Calculated properties

Compound  Space group  System  Functional  Result
orthorhombic Fe5As (010) surface  Cmmm, no. 65  17.8 Å thick  DFT-LDA  E_vac − E_F 5.02 eV
rhombohedral Hg3Zn2Te5 (11-20) surface  R3m, no. 160  9.0 Å thick  HSE06 hybrid DFT  CBM depth below vacuum 3.84 eV